DFT results

At the transition-state theory on r2SCAN+rVV10 (no better than guessing on published processes) level, the initial uptake of dichlorobis(cyclopentadienyl)hafnium with no inhibitor on bare Cu(111) versus methylated amorphous SiO2 (a model of SiOCH), with 2.8 Si-CH3 and 1.4 OH per nm² (precursor at 10 Pa) (remark: this method missed its lab check on sticking probabilities; first steps on ideal surfaces, not a film's selectivity; one patch of a glass that a learned potential made; the limits are for a further step that takes 1 s or no time; the slab may have a lower form; this approach missed its lab check on selectivity; uptake on Cu(111) may be too high) shows a lower limit of the common logarithm of the Cu(111)-to-SiOCH uptake-rate ratio at 150 °C of 0.7, a lower limit of the common logarithm of the Cu(111)-to-SiOCH uptake-rate ratio at 250 °C of -0.9, a lower limit of the common logarithm of the Cu(111)-to-SiOCH uptake-rate ratio at 350 °C of -0.6, an upper bound of log_10(r_Cu(111)/r_SiOCH), r = uptake rate, at 150 °C of 3.9, an upper bound of log_10(r_Cu(111)/r_SiOCH), r = uptake rate, at 250 °C of 4.4 and an upper bound of log_10(r_Cu(111)/r_SiOCH), r = uptake rate, at 350 °C of 4.5.